Calculated properties

crystal  case  method  calculated minimum direct band gap [eV]
GeBrI  sheet, two layers, parallel, I over Ge  hybrid DFT (HSE06)  2.986